First-principles data

CCSD(T)//ωB97X-D3(BJ) gives the dissociation of gaseous Zr(SiH3)4 into Zr(SiH3)3 and SiH3 (remark: not checked against measurements) a dissociation energy at 0 K of 2.37 eV.
B2GP-PLYP-D3(BJ)//ωB97X-D3(BJ) predicts that the gas-phase dissociation AlPhCl → AlCl + Ph (remark: not checked against measurements) has a dissociation energy at 0 K of 1.99 eV.
B2GP-PLYP-D3(BJ)//ωB97X-D3(BJ) predicts that the gas-phase dissociation SeMe(NCO) → SeMe + NCO (remark: not checked against measurements) has a dissociation energy at 0 K of 2.68 eV.
ωB97M-V//ωB97X-D3(BJ) gives the gas-phase dissociation Hf(NH2)2(NMe2)2 → Hf(NH2)2(NMe2) + NMe2 (remark: not checked against measurements) a dissociation energy at 0 K of 4.08 eV.
PBE0-D3(BJ)//ωB97X-D3(BJ) predicts that the reaction BH(CO)(g) → B(CO)(g) + H(g) (remark: not checked against measurements) has a dissociation energy at 0 K of 4.32 eV.
PBE0-D3(BJ)//ωB97X-D3(BJ) predicts that the reaction SiF2(NH2)2(g) → SiF(NH2)2(g) + F(g) (remark: not checked against measurements) has a dissociation energy at 0 K of 6.80 eV.
r2SCAN-D4//ωB97X-D3(BJ) gives the reaction RhBr(CO)(g) → Rh(CO)(g) + Br(g) (remark: not checked against measurements) a dissociation energy at 0 K of 3.02 eV.
ωB97M-V//ωB97X-D3(BJ) predicts that the reaction MnOCl2(g) → MnCl2(g) + O(g) (remark: not checked against measurements) has a dissociation energy at 0 K of 2.14 eV.
r2SCAN-D4//ωB97X-D3(BJ) predicts that the gas-phase dissociation GaH3(py) → GaH3 + pyridine (py: pyridine) (remark: not checked against measurements) has a dissociation energy at 0 K of 1.02 eV.
B2GP-PLYP-D3(BJ)//ωB97X-D3(BJ) predicts that the gas-phase dissociation GaCl(NMe2)2 → GaCl(NMe2) + NMe2 (remark: not checked against measurements) has a dissociation energy at 0 K of 3.16 eV.
ωB97M-V//ωB97X-D3(BJ) gives the dissociation of gaseous Zr(CF3)Cl3 into ZrCl3 and CF3 (remark: not checked against measurements) a dissociation energy at 0 K of 2.82 eV.
ωB97M-V//ωB97X-D3(BJ) gives the gas-phase dissociation MoCp(allyl)(CO) → MoCp(allyl) + CO (remark: not checked against measurements; far from the other functionals; a ground state's spin is unsure) a dissociation energy at 0 K of 1.70 eV.